{"formula": "CdZnTe2", "sg": "R3m", "case": "Al substituting for Cd, 1 in 7", "xc": "HSE06", "theoretical largest gap near EF [eV]": 1.624, "theoretical HOMO-LUMO energy gap ΔEHL [eV]": 0.000}